Simulation summary

Q: What does r²SCAN+rVV10 give for amorphous Si71C23O6 at 2.424 g/cm³ (remark: a learned potential made the glass; this method failed its lab check; its conductivities tend to be low)?
A: The Allen-Feldman thermal conductivity at 300 K is 0.759 W/(m K) and the thermal diffusivity at 300 K is 0.421 mm²/s.